## triclinic ordered Si0.375Ge0.625O2 (space group P1), at a pressure of 6 GPa
SevenNet-0 (machine-learned potential) results
average volume per atom: 12.0 Å³/atom

## orthorhombic Al2 As1 Ga1 P2 (space group Imm2)
WC results
average volume per atom: 21.5 Å³/atom